DFT results

YNiSi (Pnma), compare: structure / LDA against the same structure relaxed again / LDA energy above the lower-energy polymorph in the trial report: -22 meV/atom